DFT results

reaction HMe-amd* → Me-amd* + H* on Ni(111), HMe-amd: N,N'-dimethylacetamidine, Me-amd: N,N'-dimethylacetamidinate by optB88-vdW//rev-vdW-DF2 (remark: not checked against measurements) => reaction energy (each species adsorbed separately) -0.29 eV
tetragonal (P42/nmc) ZrO2 with N on 3.12% of the anion sites and compensating vacancies on 1.56% of the O sites, clamped to the polar phase's (111) plane at -2% biaxial strain, in its own lowest orientation, Zr32O61N2 cell by r²SCAN (remark: the same calculation in r2SCAN+rVV10 missed its lab check; the tetragonal cell is distorted, and is tetragonal only on average) => mean static permittivity (at fixed strain) 60.9, static permittivity normal to the film (at fixed strain, with its fourfold axis at about 55° to the film's normal) 94.6, lowest principal static permittivity (at fixed strain) 19.6, middle principal static permittivity (at fixed strain) 38.8, highest principal static permittivity (at fixed strain) 124.4
rock salt Al0.83Sc0.17N with Gd on 12.5% of the cation sites, stress-free, one quasi-random Al34Sc8Gd6N48 cell by r2SCAN+rVV10 (remark: not checked against measurements) => lattice constant a 4.297 Å
amorphous indium gallium zinc oxide with an atomic ratio of In:Ga:Zn = 3:1:2, In atom (bonded to 6 O; to 5 O without the defect; 3.97 Å from the defect) at interstitial H (charge -1; as a hydroxyl; nearest metals Ga at 2.5 Å, In at 2.8 Å, Zn at 2.8 Å, Zn at 3.2 Å and Ga at 3.3 Å) by LAK on r2SCAN geometries (remark: such values missed their lab check, which had only other elements; a learned potential made the glass; it may ionize in a larger cell; metals trap two of the electrons, and in HSE06 such forms are almost never as stable as charge +1; the sign means little, as η is near 1) => quadrupole coupling C_Q of ¹¹⁵In 284 MHz
β-Si3N4 (P63/m), interstitial Ti, charge +2, spin 1, about S6 symmetry, nucleus: Si with 4 N at 1.72 to 1.78 Å, 3.47 Å from the atom with the most spin, mean of 6 alike by r2SCAN on HSE06 geometries (remark: the isotropic part lacks core polarization) => isotropic ²⁹Si hyperfine coupling a -5.52 MHz, axial ²⁹Si hyperfine coupling b (A∥ = a + 2b) -0.47 MHz
Ca-Si co-doped wurtzite AlN with 8.33% Ca and 8.33% Si on the cation sites, (0001) film, in-plane biaxial strain +2%, a single quasi-random Al40Ca4Si4N48 configuration by r²SCAN (remark: the same calculation in r2SCAN+rVV10 missed its lab check) => electromechanical coupling kt² 11.8 %
Ru(acac)3 adsorbate on the (0001) face of Ru bearing an adlayer of 12.6 silicon atoms per square nanometer, 1.59 nm² cell, acac: acetylacetonate by rev-vdW-DF2 (remark: the surface itself rearranges; an adsorbed state may be short-lived; the layer has a lower arrangement that the search missed; the search may have missed a lower arrangement of the layer) => longest C-C bond length within the adsorbate 1.50 Å, longest Ru-O bond length within the adsorbate 2.01 Å, longest C-O bond length within the adsorbate 1.29 Å
wurtzite ZnO (P63mc), Au on Zn's site, charge 0, spin 1/2, about Cs symmetry, nucleus: Au with 3 O at 2.04 to 2.25 Å, part of the defect and with the most spin by PBEsol on HSE06 geometries => net spin on the atom (in its Voronoi cell) 0.335 electrons
wurtzite AlN doped with 33.3% Sc on the cation sites, +3% biaxially strained (0001) film, disorder represented by a single Al32Sc16N48 SQS, concerted polarization flip through the flat-layered hexagonal structure by r2SCAN+rVV10 => volume per cation site (at the transition state) 21.29 Å³, c/a ratio (at the transition state) 1.297, theoretical band gap (at the transition state) 1.78 eV
gas-phase dissociative ionization e⁻ + HfCp2Br → HfCpBr⁺ + Cp + 2 e⁻ by r2SCAN-D4//ωB97X-D3(BJ) (remark: not checked against measurements) => thermochemical threshold energy at 0 K 10.91 eV
cubic Al3Sc (Pm-3m), interstitial C atom, lowest-energy site, C coordinated by 4 Al and 2 Sc, C referenced to diamond by RPBE on rescaled r2SCAN geometries (remark: not checked against measurements) => solution energy (without zero-point energy) 0.96 eV
clean (110) surface of molybdenum, reaction Mo(PhEt)2 → C16H19Mo* + H* (by C-H scission; Mo(PhEt)2 = bis(ethylbenzene)molybdenum) at a full inhibitor layer of aniline (bound by aniline → C6H6N* + ½ H2; 2.6 per nm²), 1.54 nm² slab cell, gas phase at 10 Pa by transition-state theory on rev-vdW-DF2//r2SCAN+rVV10 (remark: not checked against measurements; a spectator ligand has slipped on or left its metal; a structure isn't fully relaxed; an unconfirmed saddle; the inhibitors move aside, over an unknown barrier; with estimated vibrations) => log10 of the reaction probability per collision (250 °C) -23.0